Simulation summary

DFT-PBEsol run on Sc2InGaO6 [#146], +2% biaxial strain parallel to (11-20) finished: volume = 12 Å³ per atom
EAM (force field) run on TaTiWMo [Pmmn] finished: volume = 17 Å³ per atom